We ran ωB97X-D3(BJ) on the gas-phase abstraction Mo((CH3)3CN)2Cl2 + SiH3 → Mo((CH3)3CN)2Cl + SiH3Cl and found that its Mo–Cl bond distance (reacting bond, first reactant) is 2.29 angstrom, its Mayer bond order of the reacting Mo-Cl bond in the first reactant is 0.93 and its Mo partial charge in the first reactant (Hirshfeld scheme) is 0.70 e.